[LAK] gamma-Si₃N₄ (space group Fd3̄m, No. 227), Rh_Si center (4-fold site), 4.17% Rh-doped: cell spin magnetic moment = 1 Bohr magnetons, maximum local spin moment = 0.617 Bohr magnetons
[HSE06 hybrid DFT] Ag₂Cu₃ (space group R3̄m, No. 166): density of electronic states g(E) within roughly 0.2 eV on either side of the Fermi level = 0.234 states/eV per atom